DFT results

compound & space group & method & permittivity at 633 nm (ε1) & permittivity at 633 nm (ε2) \\
\hline
Sc4BiAsSe2 & P2/m & DFT-r2SCAN & 5.5 & 9.1 \\
Ru5Ir3 & Cmmm & DFT-r2SCAN & -23 & 45 \\
Nb4CoNi & P4/mcc & DFT-r2SCAN & -5.1 & 31 \\
Sc2Pt4GaAl & P-3m1 & DFT-r2SCAN & 3.1 & 14 \\